r2SCAN+rVV10 gives Fm-3m LiCl(100) on P-3m1 Ag2BaS2(0001) a work of separation of 0.457 J m-2, a minimum interfacial distance of 2.73 angstrom and a dipole-induced potential shift at the interface of -0.451 eV.
r2SCAN+rVV10 with HSE06 band edges predicts that a monoclinic ZrO₂(110)/hexagonal WS₂(0001) heterostructure has a valence band discontinuity ΔEv (positive if higher in ZrO₂) of -1.38 eV and a conduction band discontinuity ΔEc (positive if higher in ZrO₂) of 2.31 eV.
r2SCAN+rVV10 with HSE06 band edges predicts that tetragonal ZrO₂(101) contacted by cubic CoSi₂(111) (remark: this method failed a lab check: a barrier's change between two metals on one substrate) has a Schottky barrier Φn of 1.40 eV and a Schottky barrier Φp of 4.29 eV.
r2SCAN+rVV10 with HSE06 band edges gives the Hf(10-10)/ML PtTe₂ junction (remark: the sheet didn't stay whole; this method failed a lab check: a barrier's change between two contacts, against spectra) a Schottky barrier Φn of 1.25 eV and a Schottky barrier Φp of -0.594 eV.
r2SCAN+rVV10 gives Ga7AlSb8 [F-43m] a magnetization M of 0.00 μ_B/atom.
r2SCAN+rVV10 with HSE06 band edges predicts that cubic SrTiO₃(100) contacted by fcc Ni(100) (remark: this method failed a lab check: a barrier's change between two metals on one substrate) has a Schottky barrier Φn of 0.333 eV and a Schottky barrier Φp of 3.00 eV.
r²SCAN predicts that hexagonal Hf₂Si [P6₂22, No. 180] has a magnetization M of 0.00 μ_B/atom.
r2SCAN+rVV10 predicts that trigonal O₃Te [P321, No. 150] has a bulk modulus K of 146 GPa.
r2SCAN+rVV10 gives a vertical CdI₂/BiTeBr heterostructure of monolayers an Eb of 9.12 meV/Å², a vertical distance between the layers of 3.61 angstrom and an interface dipole (ID) of -0.0118 eV.
r2SCAN+rVV10 gives a vertical MoO₃/HfNCl heterostructure of monolayers (remark: unreliable, as it has next to no gap) an Eb of 9.23 meV/Å², a vertical distance between the layers of 2.92 angstrom and an interface dipole (ID) of 0.0120 eV.
r2SCAN+rVV10 gives orthorhombic BiVO₄(010) covered by body-centered tetragonal In(001) a minimum interfacial distance of 2.38 angstrom and a dipole-induced potential shift at the interface of -1.00 eV.
r2SCAN+rVV10 with HSE06 band edges gives Fm-3m SrF2(111) on I41/amd Mg2NF(001) a valence band discontinuity ΔEv (positive if higher in SrF₂) of -4.93 eV and a conduction band discontinuity ΔEc (positive if higher in SrF₂) of 0.465 eV.